Calculated properties

amorphous indium zinc oxide with an atomic In:Zn ratio of 1:2, O atom (of a hydroxyl; neighbours Zn at 2.07 Å (which has 5 O), Zn at 2.13 Å (4 O), In at 2.36 Å (6 O); H at 0.968 Å; 0.97 Å from the defect) at interstitial H (charge +1; as a hydroxyl; nearest metals Zn at 2.5 Å, Zn at 2.5 Å, Zn at 2.7 Å, Zn at 2.7 Å and In at 2.8 Å), 1 eV broadening, energies calibrated against the measured ZnO peak
functional: r²SCAN with a full core hole
remark: such values missed their lab check; a learned potential made the glass
onset of the O K-edge absorption (where the cross-section reaches 0.25 Mb): 533.03 eV
centroid of the O K-edge absorption (over 528 to 548 eV): 539.28 eV
peak energy of the O K-edge absorption (1st of 4 peaks): 535.2 eV
peak energy of the O K-edge absorption (2nd of 4 peaks): 537.8 eV
peak energy of the O K-edge absorption (3rd of 4 peaks): 539.7 eV
peak energy of the O K-edge absorption (4th of 4 peaks): 546.6 eV

amorphous indium zinc oxide with an atomic In:Zn ratio of 2:1, O atom (neighbours Zn at 1.96 Å (which has 4 O), Zn at 2.01 Å (5 O), In at 2.09 Å (5 O), In at 2.52 Å (6 O)), pristine structure from quench run 2, 1 eV line broadening, absolute energy scale set by the measured peak of ZnO
functional: r²SCAN with half a core hole
remark: such values missed their lab check; a learned potential made the glass
onset of the O K-edge absorption (where the cross-section reaches 0.25 Mb): 531.53 eV
centroid of the O K-edge absorption (over 528 to 548 eV): 538.34 eV
peak energy of the O K-edge absorption (the only peak): 536.1 eV

amorphous indium gallium oxide with an atomic In:Ga ratio of 1:5, O atom (of a hydroxyl; neighbours Ga at 1.86 Å (which has 5 O), In at 2.26 Å (6 O); H at 0.982 Å; 0.98 Å from the defect) at interstitial H (charge +1; as a hydroxyl; nearest metals Ga at 2.3 Å, Ga at 2.5 Å, Ga at 2.7 Å, In at 2.9 Å and In at 3.1 Å), 1 eV broadening, energies calibrated against the measured ZnO peak
functional: LAK with a full core hole on r²SCAN geometries
remark: such values missed their lab check; a learned potential made the glass
onset of the O K-edge absorption (where the cross-section reaches 0.25 Mb): 533.55 eV
centroid of the O K-edge absorption (over 528 to 548 eV): 539.69 eV
peak energy of the O K-edge absorption (the only peak): 537.7 eV

amorphous InGaZnO4 (cooled at 270 K/ps), O atom (neighbours Ga at 1.88 Å (which has 5 O), In at 2.01 Å (5 O), In at 2.09 Å (6 O)), defect-free, quenched sample 8, rearranged to a lower form, 1 eV broadening, energy scale calibrated to ZnO's measured peak
functional: r²SCAN with half a core hole
remark: such values missed their lab check; a learned potential made the glass
onset of the O K-edge absorption (where the cross-section reaches 0.25 Mb): 531.11 eV
centroid of the O K-edge absorption (over 528 to 548 eV): 538.99 eV
peak energy of the O K-edge absorption (1st of 5 peaks): 532.4 eV
peak energy of the O K-edge absorption (2nd of 5 peaks): 535.0 eV
peak energy of the O K-edge absorption (3rd of 5 peaks): 538.8 eV
peak energy of the O K-edge absorption (4th of 5 peaks): 540.5 eV